Calculated properties

Within r²SCAN+rVV10, wurtzite GaN with In on 16.7% of the cation sites (stress-free, one quasi-random Ga40In8N48 cell) is found to have a unit-cell volume per cation site of 23.86 Å^3, a c/a axial ratio of 1.625 and a ū (cell-averaged internal parameter) of 0.3773. Within r²SCAN+rVV10, polar Pca2₁ ZrO₂ with cation-site fractions of 12.5% Al and 12.5% Nb (zero pressure, single Zr₂₄Al₄Nb₄O₆₄ SQS realization, lowest switching path found with all atoms free to move independently, 32 f.u.) is found to have a V/N_cation at the transition state of 33.48 Å^3 and a theoretical VBM–CBM gap (at the transition state) of 3.35 eV. Within r²SCAN+rVV10, rock salt GaN with Mg on 4.17% of the cation sites and Hf on 4.17% of the cation sites (stress-free, one quasi-random Ga44Mg2Hf2N48 cell) is found to have a unit-cell volume per cation site of 18.98 Å^3. polar orthorhombic (Pca21) HfO2 with Y on 3.12% of the cation sites, Gd on 3.12% of the cation sites and compensating vacancies on 1.56% of the O sites (stress-free, one quasi-random Hf30YGdO63 cell, uniform polarization reversal with oxygen crossing the cation planes, through Pbcm) was studied in r²SCAN+rVV10 (remark: 4f levels left out), where its V/N_cation at the transition state equals 32.80 Å^3 and its theoretical VBM–CBM gap (at the transition state) equals 3.79 eV. Within r²SCAN+rVV10, Pca2₁ ZrO₂ with Ce on 12.5% of the cation sites, clustered on neighbouring sites (Zr₂₈Ce₄O₆₄ cell at its equilibrium lattice parameters) is found to have a unit-cell volume per cation site of 34.87 Å^3 and a d_polar, anion average, referenced to fluorite sites of 0.262 Å. Within r²SCAN+rVV10, Lu/Nb co-doped orthorhombic Pbcn HfO₂ with 12.5% Lu and 12.5% Nb on the cation sites (fully relaxed, single Hf₂₄Lu₄Nb₄O₆₄ SQS) is found to have a unit-cell volume per cation site of 36.57 Å^3. Within r²SCAN+rVV10, wurtzite AlN alloyed with B at 8.33% of cation sites, where B-containing and B-free basal cation planes alternate (mechanically free, Al₄₄B₄N₄₈ cell, homogeneous polarity inversion along the layered hexagonal pathway) is found to have a V/N_cation at the transition state of 19.01 Å^3, an axial ratio c/a of the saddle-point configuration of 1.305 and a theoretical VBM–CBM gap (at the transition state) of 4.04 eV. (Zn, Zr)-codoped w-GaN with Zn on 12.5% and Zr on 12.5% of cation sites (zero pressure, single Ga₃₆Zn₆Zr₆N₄₈ SQS realization, lowest switching path found with all atoms free to move independently, 48 f.u.) was studied in r²SCAN+rVV10, where its V/N_cation at the transition state equals 24.24 Å^3, its axial ratio c/a of the saddle-point configuration equals 1.617 and its theoretical VBM–CBM gap (at the transition state) equals 1.61 eV. Within r²SCAN+rVV10, wurtzite-structure GaN with 16.7% of its cation sites occupied by Dy (zero pressure, single Ga₄₀Dy₈N₄₈ SQS realization, lowest switching path found with all atoms free to move independently, 48 f.u.) (remark: 4f levels left out) is found to have a V/N_cation at the transition state of 25.00 Å^3, an axial ratio c/a of the saddle-point configuration of 1.604 and a theoretical VBM–CBM gap (at the transition state) of 2.02 eV. wurtzite-structure Ga₀.₇₅Sc₀.₂₅N with 2.08% of its cation sites occupied by Y (fully relaxed, single Ga₃₅Sc₁₂YN₄₈ SQS) was studied in r²SCAN+rVV10, where its unit-cell volume per cation site equals 24.23 Å^3, its c/a axial ratio equals 1.586 and its ū (cell-averaged internal parameter) equals 0.3842. Within r²SCAN+rVV10, antipolar orthorhombic (Pbca) ZrO₂ doped with 6.25 cat.% Gd, charge-compensated by oxygen vacancies on 1.56% of the O sites (epitaxially strained to the (111) plane of the polar phase at -1% biaxial strain, in its own lowest-energy orientation, single Zr₃₀Gd₂O₆₃ SQS) is found to have a unit-cell volume per cation site of 33.77 Å^3 and a mean biaxial stress (tension positive) of -3.3 GPa. wurtzite-structure Al₀.₇₅Sc₀.₂₅N with 4.17% of its cation sites occupied by Lu (zero pressure, single Al₃₄Sc₁₂Lu₂N₄₈ SQS realization, lowest switching path found with all atoms free to move independently, 48 f.u.) was studied in r²SCAN+rVV10, where its V/N_cation at the transition state equals 23.18 Å^3, its axial ratio c/a of the saddle-point configuration equals 1.542 and its theoretical VBM–CBM gap (at the transition state) equals 3.16 eV. Within r²SCAN+rVV10, polar o-ZrO₂ with 3.12% of the cations replaced by Ba and 1.56% of the O sites left vacant as compensation ((001) epitaxial film, -1% biaxial strain, alloy modeled by one Zr₃₁BaO₆₃ SQS, polarization reversal of 32 formula units along the lowest path found without constraints) is found to have a V/N_cation at the transition state of 33.79 Å^3 and a theoretical VBM–CBM gap (at the transition state) of 4.23 eV. tetragonal (P42/nmc) HfO2 with Gd on 12.5% of the cation sites and compensating vacancies on 3.12% of the O sites (clamped to the polar phase's (001) plane at +2% biaxial strain, in its own lowest orientation, one quasi-random Hf28Gd4O62 cell) was studied in r²SCAN+rVV10 (remark: the tetragonal cell is distorted, and is tetragonal only on average), where its unit-cell volume per cation site equals 35.13 Å^3 and its mean biaxial stress (tension positive) equals 6.8 GPa. Within r²SCAN+rVV10, wurtzite-structure ZnO with 66.7% of its cation sites occupied by Mg ((0001) film, -1% biaxial strain, one Mg₃₂Zn₁₆O₄₈ SQS) is found to have a unit-cell volume per cation site of 23.25 Å^3, a c/a axial ratio of 1.601, a ū (cell-averaged internal parameter) of 0.3824 and a mean biaxial stress (tension positive) of -2.0 GPa. Within r²SCAN+rVV10, wurtzite-structure AlN with 16.7% of its cation sites occupied by Sc ((0001) film, +2% biaxial strain, one Al₄₀Sc₈N₄₈ SQS) is found to have a unit-cell volume per cation site of 22.33 Å^3, a c/a axial ratio of 1.511, a ū (cell-averaged internal parameter) of 0.3959 and a mean biaxial stress (tension positive) of 7.1 GPa. tetragonal P42/nmc ZrO₂ with Y and W substituting 12.5% and 6.25% of the cations, respectively (fully relaxed, single Zr₂₆Y₄W₂O₆₄ SQS) was studied in r²SCAN+rVV10 (remark: the tetragonal cell is distorted, and is tetragonal only on average), where its unit-cell volume per cation site equals 34.25 Å^3. In-doped zinc-blende Al₀.₆₇Sc₀.₃₃N (16.7% of cations replaced) (fully relaxed, single Al₂₄Sc₁₆In₈N₄₈ SQS) was studied in r²SCAN+rVV10, where its unit-cell volume per cation site equals 24.81 Å^3. Within r²SCAN+rVV10, ZB GaN containing 16.7% calcium and 16.7% zirconium (cation basis) (fully relaxed, single Ga₃₂Ca₈Zr₈N₄₈ SQS) is found to have a unit-cell volume per cation site of 25.82 Å^3. polar Pca2₁ Hf₀.₅Zr₀.₅O₂ with cation-site fractions of 6.25% Lu and 6.25% Ta (σ = 0, one Hf₁₄Zr₁₄Lu₂Ta₂O₆₄ SQS supercell, coherent polarization reversal with polar/spacer layer exchange) was studied in r²SCAN+rVV10 (remark: another path to the same state is lower), where its V/N_cation at the transition state equals 35.79 Å^3 and its theoretical VBM–CBM gap (at the transition state) equals 4.59 eV. Within r²SCAN+rVV10, the nonpolar Pbcn phase of HfO₂ with 12.5% of the cations replaced by Al, 6.25% by Ti and 3.12% of the O atoms removed for charge neutrality (fully relaxed, single Hf₂₆Al₄Ti₂O₆₂ SQS) is found to have a unit-cell volume per cation site of 34.79 Å^3. zb-AlN with 6.25% of the cations replaced by Be and 2.08% of the N sites left vacant for charge compensation (fully relaxed, single Al₄₅Be₃N₄₇ SQS) was studied in r²SCAN+rVV10, where its unit-cell volume per cation site equals 20.64 Å^3. Y,Ge-codoped polar orthorhombic (Pca2_1) Hf₀.₅Zr₀.₅O₂ with Y on 12.5% and Ge on 6.25% of the cation sites and compensating vacancies on 3.12% of the O sites (fully relaxed, single Hf₁₃Zr₁₃Y₄Ge₂O₆₂ SQS) was studied in r²SCAN+rVV10, where its unit-cell volume per cation site equals 34.06 Å^3 and its d_polar, anion average, referenced to fluorite sites equals 0.237 Å. Within r²SCAN+rVV10, Ge-doped layered hexagonal Al₀.₇₅Sc₀.₂₅N with charge-compensating cation vacancies (Ge on 18.8%, vacancies on 6.25% of cation sites), layers held flat (fully relaxed, single Al₂₄Sc₁₂Ge₉N₄₈ SQS) is found to have a unit-cell volume per cation site of 21.65 Å^3 and a c/a axial ratio of 1.271. polar o-ZrO₂ with 3.12% of the cations replaced by Ca and 1.56% of the O sites left vacant as compensation ((001) film, -3% biaxial strain, Zr₃₁CaO₆₃ SQS cell, homogeneous polarization switching via Pbcm with O crossing the cation planes) was studied in r²SCAN+rVV10, where its V/N_cation at the transition state equals 32.66 Å^3 and its theoretical VBM–CBM gap (at the transition state) equals 3.60 eV. Within r²SCAN+rVV10, ZrO₂ in the tetragonal P42/nmc structure with Sr replacing 3.12% of the cations, charge-balanced by vacancies on 1.56% of the O sites (epitaxially strained to the (001) plane of the polar phase at +1% biaxial strain, in its own lowest-energy orientation, single Zr₃₁SrO₆₃ SQS) (remark: the tetragonal cell is distorted, and is tetragonal only on average) is found to have a unit-cell volume per cation site of 34.68 Å^3 and a mean biaxial stress (tension positive) of 3.5 GPa. antipolar orthorhombic Pbca ZrO₂ (on a (001) polar-phase template at -1% epitaxial strain, each phase in its own minimum-energy orientation) was studied in r²SCAN+rVV10, where its unit-cell volume per cation site equals 33.38 Å^3 and its mean biaxial stress (tension positive) equals -3.1 GPa. Within r²SCAN+rVV10, Al/Ta co-doped orthorhombic Pbcn Hf₀.₅Zr₀.₅O₂ with 6.25% Al and 6.25% Ta on the cation sites (fully relaxed, single Hf₁₄Zr₁₄Al₂Ta₂O₆₄ SQS) is found to have a unit-cell volume per cation site of 35.64 Å^3. Within r²SCAN+rVV10, (Mg, Ta)-codoped w-AlN with Mg on 16.7% and Ta on 8.33% of cation sites (zero pressure, single Al₃₆Mg₈Ta₄N₄₈ SQS realization, lowest switching path found with all atoms free to move independently, 48 f.u.) is found to have a V/N_cation at the transition state of 22.34 Å^3, an axial ratio c/a of the saddle-point configuration of 1.585 and a theoretical VBM–CBM gap (at the transition state) of 2.24 eV. Within r²SCAN+rVV10, non-polar orthorhombic (Pbcn) Hf0.5Zr0.5O2 with Lu on 12.5% of the cation sites and Nb on 12.5% of the cation sites (stress-free, one quasi-random Hf12Zr12Lu4Nb4O64 cell) is found to have a unit-cell volume per cation site of 36.78 Å^3. Gd-doped layered hexagonal AlN (16.7% of cation sites, layers held flat) (fully relaxed, single Al₄₀Gd₈N₄₈ SQS) was studied in r²SCAN+rVV10, where its unit-cell volume per cation site equals 22.17 Å^3 and its c/a axial ratio equals 1.284. 6.25% Ce-substituted polar orthorhombic ZrO₂ (Pca21) with layer-by-layer dopant filling of adjacent cation planes normal to b (Zr₃₀Ce₂O₆₄ cell at zero stress, most favorable ferroelectric switching path found without constraints in 32 formula units) was studied in r²SCAN+rVV10, where its V/N_cation at the transition state equals 34.39 Å^3 and its theoretical VBM–CBM gap (at the transition state) equals 2.60 eV.